Calculated properties

Compound, Space group, Case, Theory, Remark, Result
VWTa₂Ge₂Si₆, I4mm, -, DFT-PBEsol, -, formation energy per atom -0.41 eV atom⁻¹
orthorhombic CrB(0 0 1), -, slab thickness = 7.2 Å, DFT-PBEsol, doubtful, average nearest-neighbor distance 1.929 Å; z_max − z_min of the slab's atomic positions 5.800 Å; minimum nearest-neighbour distance 1.746 Å
MnSe, C2/m, "I substitutional on Se (ISe), biaxial ε∥ = +2% on (112̄0), doping level 1/18", BLYP, doubtful: it includes the strain energy of another functional's geometry, substitution energy 1.94 eV
WTiTeSe₃, -, isolated sheet, DFT (r2SCAN), -, DOS near EF (about ±0.4 eV) 0.466 states/eV per atom